DFT results

1. Sb2AlAs3 (space group P-3m1): PET-MAD-S 1.6 (machine-learned potential) bulk modulus 70 GPa
2. Fe8Sb3As (space group I4mm): DFT (PBEsol) bulk modulus 96 GPa
3. intermetallic Ca2AgZn2 (space group Immm): DFT (PBEsol) bulk modulus 48 GPa
4. BaHgSbH (space group P4/nmm): DFT (PBEsol) bulk modulus 41 GPa